DFT results

N vacancy close to the interface between SiO2 and the underlying Si3N4, layer: amorphous Si3N4, distance from interface 1: 3.1 Å, bonded atoms: 3 Si by DFT (r2SCAN) (remark: one site in one model; one charge is only metastable; the glass itself may hold the carrier; the same calculation in HSE06 missed its lab check) => transition level above valence band of amorphous Si3N4 (+3/+2) -0.14 eV, transition level above valence band of amorphous Si3N4 (+3/+1) -0.31 eV, transition level above valence band of amorphous Si3N4 (+2/+1) -0.48 eV